Compound & Symmetry & Case & Method & Remark & Lowest plasmon excitation energy (polarization-averaged or polarized along the best-conducting direction) [eV] \\
\hline
AlHf3S6 & C2/m & - & r²SCAN+rVV10, for the best-conducting or the mean polarisation & above a zero of ε1 at 1.97 eV that is too damped to count & 20.52 \\
Tm$_3$S$_4$ & I4/mmm, No. 139 & - & r²SCAN+rVV10, for the best-conducting or the mean polarisation & - & 1.71 \\
CaCu$_4$As$_2$ & R$\bar{3}$m, No. 166 & - & r²SCAN, for the best-conducting or the mean polarisation & above a zero of ε1 at 0.86 eV that is too damped to count & 15.07 \\
MnPtSi & F-43m & - & r²SCAN, for the best-conducting or the mean polarisation & above a zero of ε1 at 1.76 eV that is too damped to count & 16.84 \\
Sr2AlRhO6 & P63/mmc & - & r²SCAN, for the best-conducting or the mean polarisation & - & 0.86 \\
Tl$_2$InTaS$_2$ & R3m, No. 160 & - & r²SCAN+rVV10, for the best-conducting or the mean polarisation & above a zero of ε1 at 4.76 eV that is too damped to count & 11.00 \\
NaCl-type SnAs & - & - & r²SCAN+rVV10, for the best-conducting or the mean polarisation & above a zero of ε1 at 1.33 eV that is too damped to count & 16.16 \\
Cu$_3$GaS$_4$ & P222$_1$, No. 17 & - & r²SCAN, for the best-conducting or the mean polarisation & - & 1.88 \\
Th$_2$SBr$_2$ & R$\bar{3}$m, No. 166 & - & r²SCAN+rVV10, for the best-conducting or the mean polarisation & above a zero of ε1 at 2.33 eV that is too damped to count & 13.77 \\
Li$_4$In$_{11}$Sb & I4/mmm, No. 139 & - & r²SCAN+rVV10, for the best-conducting or the mean polarisation & - & 11.83 \\
Li$_2$Cu$_5$S$_5$ & C2, No. 5 & wavelength: 633, thickness: 10 & PBEsol, for the best-conducting or the mean polarisation & - & 1.99 \\
Pr$_2$RuZn$_4$ & P4/nmm, No. 129 & - & r²SCAN, for the best-conducting or the mean polarisation & above a zero of ε1 at 0.28 eV that is too damped to count & 13.36 \\